DFT results

We ran DFT-r2SCAN on NaTl2GaF6 in Fm-3m (remark: without LO-TO splitting) and found that its top zone-centre optical mode is 524 1/cm. We ran r2SCAN, for the best-conducting or the mean polarisation on YRu2SiC in Cmcm (remark: above a zero of ε1 at 1.41 eV that is too damped to count) and found that its energy of the first plasmon for the polarisation of highest conductivity or averaged over polarisations is 18.85 eV. We ran DFT-r2SCAN on KAs$_8$ in No. 164 and found that its density is 4.93 g/cc, its energy relative to the most stable decomposition products is 125 meV atom⁻¹, its cohesive energy (E$_{coh}$) is 2.70 eV/atom and its density of states at the Fermi energy is 0.22 per eV per atom. We ran DFT-r2SCAN on La$_2$Ti$_3$O$_9$ in No. 165 and found that its density is 5.38 g/cc, its energy relative to the most stable decomposition products is 44 meV atom⁻¹ and its cohesive energy (E$_{coh}$) is 6.92 eV/atom. We ran DFT-r2SCAN on Hf3HgB4 in R-3m and found that its resistivity ρ at 300 K is 22.9 uOhm cm. When KDyTi2O6 in Pmc21 is calculated with DFT-r2SCAN, the density is 5.66 g/cc and the energy relative to the most stable decomposition products is 7 meV atom⁻¹. We ran r2SCAN+rVV10 on Mg3BN3 in P4/mmm and found that its magnetic moment per atom is 0.00 μB per atom. We ran DFT-r2SCAN on Ruddlesden-Popper Ba2SnO4 in I4/mmm and found that its static dielectric constant ε$_0$ is 17.4.